| Formula | Symmetry | System | Method | Remark | Result |
|---|---|---|---|---|---|
| tetragonal Ta₂Si | I4/mcm, no. 140 | (001) single crystal, transport along [100], fully diffuse surface scattering (p = 0) | r²SCAN + a Boltzmann size-effect model | not checked against measurements; its bulk resistivity comes from a calculation that missed its lab check | 295 K resistivity of a 5 nm-thick film 64.5 μΩ cm; 295 K resistivity of a 10 nm-thick film 53.3 μΩ cm; 295 K resistivity of a 20 nm-thick film 47.8 μΩ cm |
| niccolite (NiAs) | - | (10-10) single crystal, transport along [-12-10], fully diffuse surface scattering (p = 0) | r²SCAN + a Boltzmann size-effect model | not checked against measurements; its bulk resistivity comes from a calculation that missed its lab check; the lattice has imaginary phonons at 295 K in one or more functionals | 295 K resistivity of a 5 nm-thick film 22.3 μΩ cm; 295 K resistivity of a 10 nm-thick film 18.8 μΩ cm; 295 K resistivity of a 20 nm-thick film 17.0 μΩ cm |
| tetragonal Hf₂Si | I4/mcm, no. 140 | single-crystalline, (110) top surface, in-plane current with I ⟂ [001], specularity parameter p = 0 at all surfaces | r²SCAN + a Boltzmann size-effect model | not checked against measurements; its bulk resistivity comes from a calculation that missed its lab check | 295 K resistivity of a 5 nm-thick film 60.5 μΩ cm; 295 K resistivity of a 10 nm-thick film 48.0 μΩ cm; 295 K resistivity of a 20 nm-thick film 41.0 μΩ cm |
| NbRh3 | Pm-3m | (111) top surface, current in that plane and perpendicular to [10-1], single crystal with fully diffuse surfaces | r²SCAN + a Boltzmann size-effect model | not checked against measurements; its bulk resistivity comes from a calculation that missed its lab check | 295 K resistivity of a 5 nm-thick film 18.0 μΩ cm; 295 K resistivity of a 10 nm-thick film 13.5 μΩ cm; 295 K resistivity of a 20 nm-thick film 11.0 μΩ cm |
| tetragonal Cu₂As | P4/nmm, no. 129 | single-crystalline, (101) top surface, in-plane current with I ⟂ [010], specularity parameter p = 0 at all surfaces | r²SCAN + a Boltzmann size-effect model | not checked against measurements; its bulk resistivity comes from a calculation that missed its lab check | 295 K resistivity of a 5 nm-thick film 26.2 μΩ cm; 295 K resistivity of a 10 nm-thick film 21.2 μΩ cm; 295 K resistivity of a 20 nm-thick film 18.5 μΩ cm |
| hexagonal Re₃N | P-6m2, no. 187 | (10-11) single crystal, transport along [-12-10], fully diffuse surface scattering (p = 0) | r²SCAN + a Boltzmann size-effect model | not checked against measurements; its bulk resistivity comes from a calculation that missed its lab check | 295 K resistivity of a 5 nm-thick film 27.0 μΩ cm; 295 K resistivity of a 10 nm-thick film 21.9 μΩ cm; 295 K resistivity of a 20 nm-thick film 19.2 μΩ cm |
| δ′-Al3Li | Pm-3m | averaged over orientations, single crystal with fully diffuse surfaces | PBEsol + a Boltzmann size-effect model | not checked against measurements; its bulk resistivity comes from a calculation that missed its lab check | 295 K resistivity of a 5 nm-thick film 11.8 μΩ cm; 295 K resistivity of a 10 nm-thick film 8.46 μΩ cm; 295 K resistivity of a 20 nm-thick film 6.58 μΩ cm; 295 K resistivity of a 50 nm-thick film 5.38 μΩ cm |
| CaCu5-type SrCu5 | P6/mmm | (10-10) top surface, current along [0001], single crystal with fully diffuse surfaces | r²SCAN + a Boltzmann size-effect model | not checked against measurements; its bulk resistivity comes from a calculation that missed its lab check | 295 K resistivity of a 5 nm-thick film 11.6 μΩ cm; 295 K resistivity of a 10 nm-thick film 9.27 μΩ cm; 295 K resistivity of a 20 nm-thick film 8.04 μΩ cm |
| D022 Al₃Nb | - | Al3Ti-type (D0_22) monocrystal with (101) top facet, current flow in the plane of that facet and normal to [010], zero surface specularity | r²SCAN + a Boltzmann size-effect model | not checked against measurements; its bulk resistivity comes from a calculation that missed its lab check | 295 K resistivity of a 5 nm-thick film 89.6 μΩ cm; 295 K resistivity of a 10 nm-thick film 60.3 μΩ cm; 295 K resistivity of a 20 nm-thick film 43.1 μΩ cm |
| NiAs-type IrSn | P63/mmc | (10-10) top surface, current along [-12-10], single crystal with fully diffuse surfaces | r²SCAN + a Boltzmann size-effect model | not checked against measurements; its bulk resistivity comes from a calculation that missed its lab check | 295 K resistivity of a 5 nm-thick film 19.2 μΩ cm; 295 K resistivity of a 10 nm-thick film 13.8 μΩ cm; 295 K resistivity of a 20 nm-thick film 10.8 μΩ cm |
| orthorhombic MoPt₂ | Immm, no. 71 | single-crystalline, (110) top surface, in-plane current with I ⟂ [1-11], specularity parameter p = 0 at all surfaces | PBEsol + a Boltzmann size-effect model | not checked against measurements; its bulk resistivity comes from a calculation that missed its lab check; the lattice has imaginary phonons at 295 K in one or more functionals | 295 K resistivity of a 5 nm-thick film 29.2 μΩ cm; 295 K resistivity of a 10 nm-thick film 23.3 μΩ cm; 295 K resistivity of a 20 nm-thick film 20.1 μΩ cm |
| hexagonal Cu₃Sn | P6₃/mmc, no. 194 | Fuchs–Sondheimer p = 0, no grain-boundary scattering, averaged over orientations | PBEsol + a Boltzmann size-effect model | not checked against measurements; its bulk resistivity comes from a calculation that missed its lab check | 295 K resistivity of a 5 nm-thick film 15.9 μΩ cm; 295 K resistivity of a 10 nm-thick film 11.6 μΩ cm; 295 K resistivity of a 20 nm-thick film 9.24 μΩ cm; 295 K resistivity of a 50 nm-thick film 7.78 μΩ cm |
| LiAg2Ge | Fm-3m | (111) top surface, current in that plane and perpendicular to [10-1], single crystal with fully diffuse surfaces | r²SCAN + a Boltzmann size-effect model | not checked against measurements; its bulk resistivity comes from a calculation that missed its lab check; the phonons aren't converged | 295 K resistivity of a 5 nm-thick film 25.1 μΩ cm; 295 K resistivity of a 10 nm-thick film 19.0 μΩ cm; 295 K resistivity of a 20 nm-thick film 16.0 μΩ cm |
| L12 PdCu₃ | - | (001) single crystal, transport along [100], fully diffuse surface scattering (p = 0) | r²SCAN + a Boltzmann size-effect model | not checked against measurements; its bulk resistivity comes from a calculation that missed its lab check | 295 K resistivity of a 5 nm-thick film 7.95 μΩ cm; 295 K resistivity of a 10 nm-thick film 5.79 μΩ cm; 295 K resistivity of a 20 nm-thick film 4.42 μΩ cm |
| cubic MgCu₄In | F-43m, no. 216 | (111) single crystal, transport along [10-1], fully diffuse surface scattering (p = 0) | r²SCAN + a Boltzmann size-effect model | not checked against measurements; its bulk resistivity comes from a calculation that missed its lab check | 295 K resistivity of a 5 nm-thick film 15.9 μΩ cm; 295 K resistivity of a 10 nm-thick film 12.5 μΩ cm; 295 K resistivity of a 20 nm-thick film 10.7 μΩ cm |
| β-WB | Cmcm | (100) top surface, current in that plane and perpendicular to [001], single crystal with fully diffuse surfaces | r²SCAN + a Boltzmann size-effect model | not checked against measurements; its bulk resistivity comes from a calculation that missed its lab check | 295 K resistivity of a 5 nm-thick film 17.9 μΩ cm; 295 K resistivity of a 10 nm-thick film 15.1 μΩ cm; 295 K resistivity of a 20 nm-thick film 13.7 μΩ cm |
| L10 PdZn | P4/mmm | (111) top surface, current along [1-10], single crystal with fully diffuse surfaces | r²SCAN + a Boltzmann size-effect model | not checked against measurements; its bulk resistivity comes from a calculation that missed its lab check | 295 K resistivity of a 5 nm-thick film 17.9 μΩ cm; 295 K resistivity of a 10 nm-thick film 11.5 μΩ cm; 295 K resistivity of a 20 nm-thick film 8.16 μΩ cm |
| B27-TiB | - | single-crystalline, (101) top surface, in-plane current with I ⟂ [010], specularity parameter p = 0 at all surfaces | r²SCAN + a Boltzmann size-effect model | not checked against measurements; its bulk resistivity comes from a calculation that missed its lab check | 295 K resistivity of a 5 nm-thick film 38.7 μΩ cm; 295 K resistivity of a 10 nm-thick film 31.6 μΩ cm; 295 K resistivity of a 20 nm-thick film 28.0 μΩ cm |
| YPd | Cmcm | (001) top surface, current along [100], single crystal with fully diffuse surfaces | r²SCAN + a Boltzmann size-effect model | not checked against measurements; its bulk resistivity comes from a calculation that missed its lab check | 295 K resistivity of a 5 nm-thick film 22.4 μΩ cm; 295 K resistivity of a 10 nm-thick film 18.9 μΩ cm; 295 K resistivity of a 20 nm-thick film 17.0 μΩ cm |
| LaNi2Si | R-3m | (0001) top surface, current along [11-20], single crystal with fully diffuse surfaces | r²SCAN + a Boltzmann size-effect model | not checked against measurements; its bulk resistivity comes from a calculation that missed its lab check | 295 K resistivity of a 5 nm-thick film 16.7 μΩ cm; 295 K resistivity of a 10 nm-thick film 14.4 μΩ cm; 295 K resistivity of a 20 nm-thick film 13.2 μΩ cm |
| L10 CuAu | P4/mmm | (101) top surface, current in that plane and perpendicular to [010], single crystal with fully diffuse surfaces | RPBE + a Boltzmann size-effect model | not checked against measurements; its bulk resistivity comes from a calculation that missed its lab check; the lattice has imaginary phonons at 295 K in one or more functionals | 295 K resistivity of a 5 nm-thick film 10.4 μΩ cm; 295 K resistivity of a 10 nm-thick film 7.02 μΩ cm; 295 K resistivity of a 20 nm-thick film 5.24 μΩ cm |
| cubic LiPtGa₂ | Fm-3m, no. 225 | (111) single crystal, transport along [10-1], fully diffuse surface scattering (p = 0) | r²SCAN + a Boltzmann size-effect model | not checked against measurements; its bulk resistivity comes from a calculation that missed its lab check | 295 K resistivity of a 5 nm-thick film 22.6 μΩ cm; 295 K resistivity of a 10 nm-thick film 16.4 μΩ cm; 295 K resistivity of a 20 nm-thick film 13.3 μΩ cm |
| orthorhombic Al₆Re | Cmcm, no. 63 | single-crystalline, (110) top surface, in-plane current with I ⟂ [1-10], specularity parameter p = 0 at all surfaces | r²SCAN + a Boltzmann size-effect model | not checked against measurements; its bulk resistivity comes from a calculation that missed its lab check | 295 K resistivity of a 5 nm-thick film 62.9 μΩ cm; 295 K resistivity of a 10 nm-thick film 52.4 μΩ cm; 295 K resistivity of a 20 nm-thick film 46.9 μΩ cm |
| C54 TiGe2 | Fddd | (110) top surface, current along [1-10], single crystal with fully diffuse surfaces, with a the shortest axis and c the longest | r²SCAN + a Boltzmann size-effect model | not checked against measurements; its bulk resistivity comes from a calculation that missed its lab check | 295 K resistivity of a 5 nm-thick film 28.6 μΩ cm; 295 K resistivity of a 10 nm-thick film 21.6 μΩ cm; 295 K resistivity of a 20 nm-thick film 17.9 μΩ cm |
| body-centered cubic Li | - | (111) single crystal, transport along [10-1], fully diffuse surface scattering (p = 0) | r²SCAN + a Boltzmann size-effect model | - | 295 K resistivity of a 5 nm-thick film 23.5 μΩ cm; 295 K resistivity of a 10 nm-thick film 17.1 μΩ cm; 295 K resistivity of a 20 nm-thick film 13.5 μΩ cm |
| Ni3Sb | Pmmn | (111) top surface, current along [10-1], single crystal with fully diffuse surfaces, with the a axis shorter than b | r²SCAN + a Boltzmann size-effect model | not checked against measurements; its bulk resistivity comes from a calculation that missed its lab check | 295 K resistivity of a 5 nm-thick film 18.2 μΩ cm; 295 K resistivity of a 10 nm-thick film 14.2 μΩ cm; 295 K resistivity of a 20 nm-thick film 12.1 μΩ cm |
| AuCd-type MoPt | - | (010) single crystal, transport along [100], fully diffuse surface scattering (p = 0) | r²SCAN + a Boltzmann size-effect model | not checked against measurements; its bulk resistivity comes from a calculation that missed its lab check | 295 K resistivity of a 5 nm-thick film 21.6 μΩ cm; 295 K resistivity of a 10 nm-thick film 18.9 μΩ cm; 295 K resistivity of a 20 nm-thick film 17.4 μΩ cm |
| hexagonal NbAu₂ | P6/mmm, no. 191 | (10-10) single crystal, transport along [0001], fully diffuse surface scattering (p = 0) | PBEsol + a Boltzmann size-effect model | not checked against measurements; its bulk resistivity comes from a calculation that missed its lab check; the phonons aren't converged; the lattice has imaginary phonons at 295 K in one or more functionals | 295 K resistivity of a 5 nm-thick film 12.3 μΩ cm; 295 K resistivity of a 10 nm-thick film 11.2 μΩ cm; 295 K resistivity of a 20 nm-thick film 10.4 μΩ cm |
| filled Re3B-type V₃PN | - | (011) single crystal, transport along [100], fully diffuse surface scattering (p = 0) | r²SCAN + a Boltzmann size-effect model | not checked against measurements; its bulk resistivity comes from a calculation that missed its lab check; the mean free path is too short for Boltzmann transport to be reliable | 295 K resistivity of a 5 nm-thick film 67.0 μΩ cm; 295 K resistivity of a 10 nm-thick film 62.1 μΩ cm; 295 K resistivity of a 20 nm-thick film 59.7 μΩ cm |
| cubic LiPt₇ | Fm-3m, no. 225 | single-crystalline, (001) top surface, in-plane current with I ⟂ [110], specularity parameter p = 0 at all surfaces | r²SCAN + a Boltzmann size-effect model | not checked against measurements; its bulk resistivity comes from a calculation that missed its lab check | 295 K resistivity of a 5 nm-thick film 16.6 μΩ cm; 295 K resistivity of a 10 nm-thick film 14.0 μΩ cm; 295 K resistivity of a 20 nm-thick film 12.5 μΩ cm |
| Ag2ScAl | Fm-3m | averaged over orientations, single crystal with fully diffuse surfaces | PBEsol + a Boltzmann size-effect model | not checked against measurements; its bulk resistivity comes from a calculation that missed its lab check | 295 K resistivity of a 5 nm-thick film 31.7 μΩ cm; 295 K resistivity of a 10 nm-thick film 24.7 μΩ cm; 295 K resistivity of a 20 nm-thick film 21.0 μΩ cm; 295 K resistivity of a 50 nm-thick film 19.0 μΩ cm |
| cubic V | Im-3m, no. 229 | Fuchs–Sondheimer p = 0, no grain-boundary scattering, averaged over orientations | RPBE + a Boltzmann size-effect model | the mean free path is too short for Boltzmann transport to be reliable | 295 K resistivity of a 5 nm-thick film 29.0 μΩ cm; 295 K resistivity of a 10 nm-thick film 27.3 μΩ cm; 295 K resistivity of a 20 nm-thick film 26.4 μΩ cm; 295 K resistivity of a 50 nm-thick film 26.0 μΩ cm |